First-principles data

TiPd$_{7}$ (Fm-3m); GFN1-xTB (tight binding); G$_{H}$: 39.43 GPa; isotropic Young's modulus in the Voigt–Reuss–Hill (VRH) scheme: 108.6 GPa; elastic stiffness constant C$_{11}$: 177.5 GPa; elastic stiffness constant C$_{12}$: 132.1 GPa; elastic stiffness constant C$_{44}$: 57.00 GPa; Poisson's ratio (Hill): 0.377
Mg$_{2}$BeZnS$_{4}$ (R3m); PET-OMat-S (machine-learned potential); G$_{H}$: 24.87 GPa; isotropic Young's modulus in the Voigt–Reuss–Hill (VRH) scheme: 66.01 GPa; elastic stiffness constant C$_{11}$: 99.40 GPa; elastic stiffness constant C$_{12}$: 44.76 GPa; elastic stiffness constant C$_{13}$: 39.13 GPa; elastic stiffness constant C$_{33}$: 131.1 GPa
Ta3VPd4 (I4mm); PET-OMat-S (machine-learned potential); G$_{H}$: 48.38 GPa; isotropic Young's modulus in the Voigt–Reuss–Hill (VRH) scheme: 133.7 GPa; highest phonon frequency at q = 0 for the cell used in the calculation: 215.3 cm-1; formation energy referenced to the P4/nmm phases of TaPd and VPd: 12.36 meV/atom; Poisson's ratio (Hill): 0.382; polycrystalline longitudinal elastic wave velocity v$_{l}$: 4.399 km s⁻¹
HfNbSi$_{4}$C$_{6}$ (Cm); PET-MAD-S 1.6 (machine-learned potential); G$_{H}$: 93.23 GPa; isotropic Young's modulus in the Voigt–Reuss–Hill (VRH) scheme: 240.0 GPa; Poisson's ratio (Hill): 0.287; polycrystalline longitudinal elastic wave velocity v$_{l}$: 7.618 km s⁻¹; transverse elastic wave velocity in the polycrystal: 4.164 km s⁻¹; Θ$_{D}$ (elastic): 608.4 K
Rb$_{2}$Li$_{4}$PSb (Pmm2); PET-MAD-S 1.6 (machine-learned potential); G$_{H}$: 11.96 GPa; isotropic Young's modulus in the Voigt–Reuss–Hill (VRH) scheme: 29.48 GPa; Poisson's ratio (Hill): 0.232; polycrystalline longitudinal elastic wave velocity v$_{l}$: 3.531 km s⁻¹; transverse elastic wave velocity in the polycrystal: 2.085 km s⁻¹; Θ$_{D}$ (elastic): 230.7 K
TaTiMo$_{10}$ (P-1); PET-MAD-S 1.6 (machine-learned potential); G$_{H}$: 94.12 GPa; isotropic Young's modulus in the Voigt–Reuss–Hill (VRH) scheme: 241.2 GPa; highest phonon frequency at q = 0 for the cell used in the calculation: 253.3 cm-1; formation energy referenced to the C2/m phases of TiMo$_{5}$ and TaMo$_{5}$: -2.477 meV/atom; Poisson's ratio (Hill): 0.281; polycrystalline longitudinal elastic wave velocity v$_{l}$: 5.467 km s⁻¹
La$_{2}$GeTiO$_{6}$ (R-3); MACE-MPA-0 (machine-learned potential); G$_{H}$: 33.97 GPa; isotropic Young's modulus in the Voigt–Reuss–Hill (VRH) scheme: 93.49 GPa; elastic stiffness constant C$_{11}$: 220.9 GPa; elastic stiffness constant C$_{12}$: 138.5 GPa; elastic stiffness constant C$_{13}$: 69.19 GPa; elastic stiffness constant C$_{33}$: 170.6 GPa
NaSbS (P21/m); GGA-PBEsol; G$_{H}$: 8.38 GPa; isotropic Young's modulus in the Voigt–Reuss–Hill (VRH) scheme: 22.07 GPa; Poisson's ratio (Hill): 0.317; polycrystalline longitudinal elastic wave velocity v$_{l}$: 3.001 km s⁻¹; transverse elastic wave velocity in the polycrystal: 1.554 km s⁻¹; Θ$_{D}$ (elastic): 170.1 K
MgScInAl (Pmmm); PET-OMat-S (machine-learned potential); G$_{H}$: 43.82 GPa; isotropic Young's modulus in the Voigt–Reuss–Hill (VRH) scheme: 107.0 GPa; Poisson's ratio (Hill): 0.221; polycrystalline longitudinal elastic wave velocity v$_{l}$: 5.349 km s⁻¹; transverse elastic wave velocity in the polycrystal: 3.202 km s⁻¹; Θ$_{D}$ (elastic): 385.4 K
CaB$_{2}$Te$_{4}$ (Cccm); GGA-PBEsol; G$_{H}$: 22.23 GPa; isotropic Young's modulus in the Voigt–Reuss–Hill (VRH) scheme: 54.91 GPa; Poisson's ratio (Hill): 0.235; polycrystalline longitudinal elastic wave velocity v$_{l}$: 3.481 km s⁻¹; transverse elastic wave velocity in the polycrystal: 2.049 km s⁻¹; Θ$_{D}$ (elastic): 229.3 K
MgSnS3 (Pnma); PET-OMAD-S (machine-learned potential); G$_{H}$: 25.13 GPa; isotropic Young's modulus in the Voigt–Reuss–Hill (VRH) scheme: 67.27 GPa; Poisson's ratio (Hill): 0.338; polycrystalline longitudinal elastic wave velocity v$_{l}$: 5.118 km s⁻¹; transverse elastic wave velocity in the polycrystal: 2.529 km s⁻¹; Θ$_{D}$ (elastic): 310.3 K
In$_{2}$STe$_{2}$ (Imm2); PET-OMAD-S (machine-learned potential); G$_{H}$: 13.62 GPa; isotropic Young's modulus in the Voigt–Reuss–Hill (VRH) scheme: 33.65 GPa; Poisson's ratio (Hill): 0.235; polycrystalline longitudinal elastic wave velocity v$_{l}$: 2.696 km s⁻¹; transverse elastic wave velocity in the polycrystal: 1.587 km s⁻¹; Θ$_{D}$ (elastic): 165.4 K
Ti$_{6}$Mn$_{3}$TlIn$_{2}$ (Cmmm); MACE-MPA-0 (machine-learned potential) (remark: doubtful: it relaxed to a cell whose proportions differ from the given one's by over 8%); G$_{H}$: 29.36 GPa; isotropic Young's modulus in the Voigt–Reuss–Hill (VRH) scheme: 79.95 GPa; highest phonon frequency at q = 0 for the cell used in the calculation: 226.5 cm-1; formation energy referenced to the P4/mmm phases of Ti$_{2}$MnIn and Ti$_{2}$MnTl: 2.416 meV/atom; Poisson's ratio (Hill): 0.362; polycrystalline longitudinal elastic wave velocity v$_{l}$: 4.246 km s⁻¹
KLi$_{2}$SbSe$_{2}$S$_{2}$ (Fmm2); PET-OMat-S (machine-learned potential); G$_{H}$: 10.61 GPa; isotropic Young's modulus in the Voigt–Reuss–Hill (VRH) scheme: 27.25 GPa; highest phonon frequency at q = 0 for the cell used in the calculation: 357.1 cm-1; formation energy referenced to the I-42m phases of KLi$_{2}$SbSe$_{4}$ and KLi$_{2}$SbS$_{4}$: 5.395 meV/atom; Poisson's ratio (Hill): 0.284; polycrystalline longitudinal elastic wave velocity v$_{l}$: 3.374 km s⁻¹
Cu2Pt3 (P-3m1); EAM (force field); G$_{H}$: 31.62 GPa; isotropic Young's modulus in the Voigt–Reuss–Hill (VRH) scheme: 90.21 GPa; elastic stiffness constant C$_{11}$: 248.6 GPa; elastic stiffness constant C$_{12}$: 214.8 GPa; elastic stiffness constant C$_{13}$: 159.2 GPa; elastic stiffness constant C$_{33}$: 277.1 GPa
TaW5 (Cmmm); EAM (force field); G$_{H}$: 139.9 GPa; isotropic Young's modulus in the Voigt–Reuss–Hill (VRH) scheme: 361.3 GPa; Poisson's ratio (Hill): 0.291; polycrystalline longitudinal elastic wave velocity v$_{l}$: 5.015 km s⁻¹; transverse elastic wave velocity in the polycrystal: 2.722 km s⁻¹; Θ$_{D}$ (elastic): 357.9 K
Si$_{2}$S$_{3}$O (C2); r²SCAN; G$_{H}$: 26.30 GPa; isotropic Young's modulus in the Voigt–Reuss–Hill (VRH) scheme: 62.21 GPa; highest phonon frequency at q = 0 for the cell used in the calculation: 970.0 cm-1; formation energy referenced to the I-42d phases of SiS$_{2}$ and SiO$_{2}$: 72.55 meV/atom; Poisson's ratio (Hill): 0.183; polycrystalline longitudinal elastic wave velocity v$_{l}$: 5.469 km s⁻¹
SrRhGe2Si (I4mm); SevenNet-0 (machine-learned potential); G$_{H}$: 17.42 GPa; isotropic Young's modulus in the Voigt–Reuss–Hill (VRH) scheme: 49.10 GPa; elastic stiffness constant C$_{11}$: 104.0 GPa; elastic stiffness constant C$_{12}$: 70.94 GPa; elastic stiffness constant C$_{13}$: 88.54 GPa; elastic stiffness constant C$_{33}$: 132.2 GPa
SnPb$_{2}$SiO$_{8}$ (Cmmm); PET-OMAD-S (machine-learned potential); G$_{H}$: 68.87 GPa; isotropic Young's modulus in the Voigt–Reuss–Hill (VRH) scheme: 182.2 GPa; Poisson's ratio (Hill): 0.323; polycrystalline longitudinal elastic wave velocity v$_{l}$: 5.740 km s⁻¹; transverse elastic wave velocity in the polycrystal: 2.938 km s⁻¹; Θ$_{D}$ (elastic): 428.6 K
Mg$_{2}$Hg$_{4}$Se$_{3}$S$_{3}$ (P1); PET-OMAD-S (machine-learned potential); G$_{H}$: 14.04 GPa; isotropic Young's modulus in the Voigt–Reuss–Hill (VRH) scheme: 38.67 GPa; highest phonon frequency at q = 0 for the cell used in the calculation: 346.3 cm-1; formation energy referenced to the Cmc21 phases of MgHg$_{2}$S$_{3}$ and MgHg$_{2}$Se$_{3}$: -5.724 meV/atom; Poisson's ratio (Hill): 0.377; polycrystalline longitudinal elastic wave velocity v$_{l}$: 3.361 km s⁻¹
In$_{2}$Al$_{2}$P$_{3}$Sb (Cm); SevenNet-l3i5 (machine-learned potential); G$_{H}$: 30.86 GPa; isotropic Young's modulus in the Voigt–Reuss–Hill (VRH) scheme: 78.55 GPa; Poisson's ratio (Hill): 0.272; empirically predicted hardness H$_{V}$: 4.661 GPa; polycrystalline longitudinal elastic wave velocity v$_{l}$: 4.956 km s⁻¹; transverse elastic wave velocity in the polycrystal: 2.772 km s⁻¹
CaPdTe (I4$_{1}$md); PET-OMAD-S (machine-learned potential); G$_{H}$: 17.23 GPa; isotropic Young's modulus in the Voigt–Reuss–Hill (VRH) scheme: 47.51 GPa; elastic stiffness constant C$_{11}$: 86.53 GPa; elastic stiffness constant C$_{12}$: 38.33 GPa; elastic stiffness constant C$_{13}$: 55.68 GPa; elastic stiffness constant C$_{33}$: 145.6 GPa
BaBiAsO$_{6}$ (P312); MACE-MPA-0 (machine-learned potential); G$_{H}$: 33.26 GPa; isotropic Young's modulus in the Voigt–Reuss–Hill (VRH) scheme: 87.73 GPa; elastic stiffness constant C$_{11}$: 177.6 GPa; elastic stiffness constant C$_{12}$: 94.56 GPa; elastic stiffness constant C$_{13}$: 38.05 GPa; elastic stiffness constant C$_{33}$: 93.77 GPa
RuCuAl4 (R-3m); PET-MAD-S 1.6 (machine-learned potential); G$_{H}$: 42.75 GPa; isotropic Young's modulus in the Voigt–Reuss–Hill (VRH) scheme: 113.9 GPa; elastic stiffness constant C$_{11}$: 174.3 GPa; elastic stiffness constant C$_{12}$: 89.58 GPa; elastic stiffness constant C$_{13}$: 78.10 GPa; elastic stiffness constant C$_{33}$: 180.7 GPa